Formula; Space group; Case; Functional; Result
CdCl2 (cadmium dichloride); -; 2D sheet, 2L, parallel, top-layer Cl over bottom-layer Cd; LDA; electron affinity (EA) 4.34 eV
CsKPtC2; P2/m; 1 + 1 superlattice; r2SCAN; heat of formation -0.20 eV per atom